First-principles data

Na3LaU2N6 (C2/m) | HSE06 | theoretical bandgap energy 2.26 eV
MgPd2Au (Fm-3m) | r2SCAN | volume 16.0 A^3/atom
Sc₂₀O₁₉ (I4/m) | r2SCAN | plasma energy ħω_p 3.14 eV | vF,rms 3.24 ×10⁵ m/s | ρ0 × λ 18.0 ×10⁻¹⁶ Ω m² | minimum unscreened plasma frequency 3.03 eV | largest principal plasma frequency 3.34 eV | electrical resistivity times electron mean free path (ρ·λ) for transport along the best axis 16.7 ×10⁻¹⁶ Ω m²
Rb2Mn(SeO4)2·6H2O (P21/c) | r2SCAN+U shifted to the HSE06 gap | photon energy hν at the 1 per micron onset of direct absorption 6.69 eV | theoretical energy difference ΔE (absorption onset minus band gap) 2.50 eV | photon energy hν at the 10 per micron onset of direct absorption 7.25 eV | direct contribution to the absorption coefficient at 589 nm 0.00 per μm | ideal solar cell efficiency η (thickness L = 0.5 μm, direct absorption) 0.0 %
Y₆SbAs₂P₃ (C2/m) | HSE06 | theoretical energy gap including spin-orbit interaction 0.00 eV
Y₂Rh₂Sb (Immm) | r2SCAN | bulk elastic modulus 118 GPa
Ba4NpN5 (I4) | HSE06 | theoretical bandgap energy 1.58 eV
NbVWMo (F-43m) | r2SCAN | theoretical energy gap including spin-orbit interaction 0.00 eV
Zn₂(TeO₃)F₂ (Pnma) | r2SCAN | electron effective mass 1.80 m_e
Hf6CP2 (P21/c) | r2SCAN | density of states at the Fermi level with spin-orbit coupling 0.51 per eV per atom | cohesive energy with SOC 6.58 eV/atom
MgPd₂Pt₄ (C2/m) | r2SCAN | unscreened intraband plasma energy 3.35 eV | minimum unscreened plasma energy over polarizations 2.94 eV | −Re(ε)/Im(ε) at a wavelength of 633 nm 0.72 | opaque-surface solar absorptance α_sol 27 % | visible transmittance T_vis at a film thickness of 10 nm 19 % | spectral width of the hyperbolic regime 0.00 eV
Ba₂CoTeO₆ (Fm-3m) | r2SCAN+U | Te 5p orbital occupancy per atom 1.2 | tellurium 5p band centre (filled states only, valence band top at zero) -5.53 eV | O 2p orbital occupancy per atom 5.2 | oxygen 2p band centre (filled states only, valence band top at zero) -2.27 eV